We ran GFN1-xTB (tight binding) on zinc-blende InP (F-43m) (+3.6% shear strain between [110] and [001]) and found that its energy relative to the unstrained cell is 3.625 meV/atom and its shear stress is 1.213 GPa.

We ran r2SCAN+D4 on low-temperature Li3AsO4 (+1.5% biaxial strain parallel to (001), zero out-of-plane strain) and found that its hole mass (harmonic mean over directions) is 3.008 m_e.